Computed values

Calculations on Al incorporated on the Co sublattice (Al_Co) in D019 WCo3 (space group P63/mmc, #194) (site fraction 1/18) with r2SCAN+rVV10 yield a density of states within about 0.4 eV of the Fermi level of 0.614 states/eV per atom, a spin polarisation near the Fermi level of 6.83 %, a net spin moment of the cell of 8.057 μB and a largest spin moment on one atom of 1.010 μB.
With PET-OMat-S (machine-learned potential), we obtain for cubic ZrTaNi4 (space group F-43m, #216) a volume of 13.4 Å³ per atom.
Calculations on a neutral Ag-on-Au antisite defect (Ag_Au) (next to 1 Ag and 7 In) in trigonal Au3Ag2In4 (space group P3m1, #156) (supercell size: 36 atoms) with r2SCAN meta-GGA yield a mean outward shift of the defect site's first shell of neighbours of 0.002 Å and a largest shift of a host atom of 0.016 Å.
Calculations on a neutral missing vanadium atom (Va_V) (site 1 of 2) in monoclinic W2V2S7Se (space group Cm, #8) (relative to the pure elements, supercell of 24 atoms) with PET-OMat-S (machine-learned potential) (remark: doubtful: it includes the strain energy of another functional's geometry) yield a formation energy of 4.71 eV.